First-principles data

r2SCAN run on Pt6GeGaSi (P-6) (remark: doubtful: the cell and its end members may not have kept one structure) finished: alloy formation enthalpy from the P-6 parent compounds Pt6GeSi2 and Pt6GeGa2 = -14.63 meV/atom